{"compound": "AlNTi2", "space_group": "P63/mmc, #194", "system": "vanadium hopping between interstitial positions", "method": "PBEsol on r²SCAN geometries", "magnetic moment of V (in the lowest state) [μB]": 0}